Formula, System, Functional, Remark, Result
"substrate-free HfO2 film 6 cation layers thick, cut parallel to the (110) plane of the non-polar Pbcn crystal", "clean slab, indexed to a 4.9 × 5.7 × 5.2 Å bulk cell", one-shot HSE06 on r2SCAN+rVV10 orbitals and geometries, not checked against measurements; the k-mesh can miss a band edge, two-surface average ionization energy (IE) 7.53 eV; electron affinity χ (two-surface average) 1.50 eV; computed energy band gap (counting any surface states) 6.0 eV
"substrate-free ZrO2 film 6 cation layers thick, cut parallel to the (010) plane of the antipolar Pbca crystal", "indexing cell 10.1 Å × 5.3 Å × 5.1 Å, O-to-NH substitution density of 2 per 51 Å² per side", one-shot HSE06 on r2SCAN+rVV10 orbitals and geometries, this method missed its lab check; sensitive to the arrangement of H; the k-mesh can miss a band edge, mean bulk-based ionization potential (IP) of the top and bottom surfaces 8.20 eV
"freestanding Hf0.5Zr0.5O2 membrane with (110) faces and 8 cation layers, derived from the monoclinic P21/c polymorph", "alternately stacked Hf and Zr planes, NH replacing O at a coverage of 3 per 38 Å² cell on each face", one-shot HSE06 on r2SCAN+rVV10 orbitals and geometries, not checked against measurements; sensitive to the arrangement of H; the k-mesh can miss a band edge, two-surface average ionization energy (IE) 5.70 eV; electron affinity χ (two-surface average) 1.14 eV; computed energy band gap (counting any surface states) 4.5 eV